Simulation summary

According to r2SCAN+rVV10, the reaction SiCl4(g) → SiCl3* + Cl* (dissociative adsorption; the two halves go to the two atoms of one dimer) at whichever two nearby dimer atoms give the lowest path (bare Si and bare Si) on clean silicon (001) surface with a 2×1 reconstruction (A = 2.36 nm² per surface cell) has a Si-Si distance at the transition state (a bond that the reaction forms) of 3.18 Å, a Cl-Si distance at the transition state (a bond that the reaction forms) of 2.42 Å, a Si-Cl distance at the transition state (a bond that the reaction breaks) of 2.15 Å and a lower bound on the transition state's imaginary frequency of 114 cm-1.

According to r2SCAN+rVV10, the reaction SiH2(g) → SiH2* (addition to dangling bonds; the Si atom bridges the two sites) at two neighbouring atoms of a step's edge (bare Si and bare Si) on otherwise H-terminated 4H-SiC(0001̄) with bilayer steps (A = 2.62 nm² per surface cell) (remark: the saddle may be that of another motion) has a Si-Si distance at the transition state (a bond that the reaction forms, shorter of two) of 2.36 Å, a Si-Si distance at the transition state (a bond that the reaction forms, longer of two) of 3.89 Å and a lower bound on the transition state's imaginary frequency of 118 cm-1.